Simulation summary

## clean (101) facet of anatase-phase TiO2, ordered monolayer of the carboxylic acid C13H23F3O2 (R-COOH → RCOO* + H*, R = 12,12,12-trifluorododecyl, H* on a surface anion)
optB88-vdW on rev-vdW-DF2 geometries results
remark: not checked against measurements; a small difference, which magnifies errors
reaction energy ΔEr per molecule inserted into the monolayer (from 2.58 to 3.45 molecules/nm², negative if downhill): -2.8 eV

## Al2O3(0001) (α phase, clean surface), ordered monolayer of the carboxylic acid C7H5F9O2 (R-COOH → RCOO* + H*, R = 1H,1H,2H,2H-perfluorohexyl, H* on a surface anion)
rev-vdW-DF2 results
remark: not checked against measurements; a small difference, which magnifies errors; at one density or more, includes a rearrangement of the surface; at one density or more, a surface atom has sunk, which raises the work function, and another form may be as low
reaction energy ΔEr per molecule inserted into the monolayer (from 2.04 to 2.56 molecules/nm², negative if downhill): -1.7 eV

## bare tetragonal SrTiO3(001), TiO2-ended, ordered monolayer of C6H6O (R-OH → RO* + H*, R = phenyl, H* on a surface anion)
optB88-vdW on rev-vdW-DF2 geometries results
remark: not checked against measurements; a small difference, which magnifies errors
reaction energy ΔEr per molecule inserted into the monolayer (from 2.20 to 3.30 molecules/nm², negative if downhill): -1.6 eV
reaction energy ΔEr per molecule inserted into the monolayer (from 3.30 to 4.95 molecules/nm², negative if downhill): -1.7 eV

## bare Pt(111), ordered monolayer of the carboxylic acid C12H22O2 (R-COOH → RCOO* + ½ H2, R = undec-10-enyl)
BEEF-vdW on rev-vdW-DF2 geometries results
remark: not checked against measurements; a small difference, which magnifies errors
reaction energy ΔEr per molecule inserted into the monolayer (from 3.75 to 4.28 molecules/nm², negative if downhill): 0.1 eV
reaction energy ΔEr per molecule inserted into the monolayer (from 4.28 to 5.00 molecules/nm², negative if downhill): -0.2 eV

## bare (-111)-oriented monoclinic ZrO2 surface, ordered monolayer of the phosphonic acid C6H6F9O3P (R-PO(OH)2 → RPO3H* + H*, R = 1H,1H,2H,2H-perfluorohexyl, H* on a surface anion)
rev-vdW-DF2 results
remark: not checked against measurements; a small difference, which magnifies errors; at one density or more, protons moved, so the layer isn't quite the equation's product
reaction energy ΔEr per molecule inserted into the monolayer (from 2.25 to 3.38 molecules/nm², negative if downhill): -2.5 eV